crystal  space group  case  method  remark  surface energy [J/m²]  experiment
Ga4HgSb4Te(11-20)  R3m, rhombohedral  film 6.5 angstroms in thickness  SevenNet-l3i5 (machine-learned potential)  -  0.29  -
HfO2(110)  Pca21, orthorhombic  film 3.6 angstroms in thickness  DFT-PBEsol  -  1.24  -
Ag2GeS2Te(100)  Imm2, orthorhombic  film 4.1 angstroms in thickness  DFT-HSE06  -  0.19  -
Al2InAsSb2(100)  Imm2, orthorhombic  film 10.8 angstroms in thickness  SG4  doubtful: it includes the strain energy of another functional's geometry  0.58  -
Al4AgCo2Ir(11-20)  R-3m, rhombohedral  film 8.4 angstroms in thickness  SevenNet-l3i5 (machine-learned potential)  -  1.38  -
Fe  Fm-3m  (111) surface, 5.9 Å film  DFT-PBEsol  doubtful  3.05  Fe (δ, Im-3m): mean surface energy 2.08 J/m² (at the melting point)
CoZrMg(001)  Cmcm, orthorhombic  film 11.9 angstroms in thickness  MACE-MPA-0 (machine-learned potential)  -  1.40  -
RuCaAsF(101)  P4/nmm, tetragonal  film 10.8 angstroms in thickness  AM05  doubtful: it includes the strain energy of another functional's geometry  1.18  -
ZrTaN3  Pnma  (100) surface, 11.4 Å film  DFT-r2SCAN  -  1.22  -
ordered In0.5Al0.5S(110)  C2/m, monoclinic  film 15.2 angstroms in thickness  DFT-PBEsol  -  0.58  -
TlAlPo2  I4/mcm  (101) surface, 10.7 Å film  DFT-PBEsol  -  0.38  -
MnSe2O5(001)  C2/c, monoclinic  film 10.2 angstroms in thickness  MACE-MPA-0 (machine-learned potential)  -  0.18  -